Calculated properties

r2SCAN + harmonic transition-state theory gives vacant O site near the boundary between SiO<sub>2</sub> and GaN(1-100) (0.7 Å into the amorphous SiO2 from interface 1, total charge 0, reaction: the O vacancy + H2 → 2 H on its cations) (remark: one path at one site in one model; an end point may not be fully relaxed; more than one step, with one saddle converged; the path dips below its end; the end differs between HSE06 and r2SCAN; only H's modes are counted; no tunnelling; not checked against measurements) a kinetic isotope effect on the reverse rate, hydrogen over deuterium (at 125 °C) of 2.0 and a kinetic isotope effect on the reverse rate, hydrogen over deuterium (at 400 °C) of 1.7.